* Co3AgAl4 [P3m1]: PBEsol electronic density of states near the Fermi level (within about 0.2 eV) 0.846 states/eV per atom, spin polarization near the Fermi level -42.31 %, maximum local spin moment 1.392 μB
* monoclinic Ta2MoS5Se [Cm], +1.5% shear strain between [100] and [010]: LDA electronic density of states near the Fermi level (within about 0.2 eV) 0.617 states/eV per atom
* La3In2Ga [P-3m1], +0.8% biaxial strain in the (11-20) plane: PBEsol electronic density of states near the Fermi level (within about 0.2 eV) 0.605 states/eV per atom, strain energy per atom 1.248 meV per atom, mean in-plane stress σ∥ (positive = tensile) 0.874 GPa
* Mg3Y3PtCoAl [P-6]: PBEsol (remark: doubtful) electronic density of states near the Fermi level (within about 0.2 eV) 0.937 states/eV per atom
* CdAuSb [P63mc], on the lattice of MgAuSb: WC electronic density of states near the Fermi level (within about 0.2 eV) 0.336 states/eV per atom
* Cd2Sn2STe3 [P4mm]: v2-sregTM electronic density of states near the Fermi level (within about 0.2 eV) 0.258 states/eV per atom
* rhombohedral V6C3B [R3]: MS0 electronic density of states near the Fermi level (within about 0.2 eV) 0.503 states/eV per atom
* tetragonal MnCu4Hg5 [P4/mmm]: r2SCAN electronic density of states near the Fermi level (within about 0.2 eV) 0.284 states/eV per atom, spin polarization near the Fermi level -10.92 %, maximum local spin moment 4.136 μB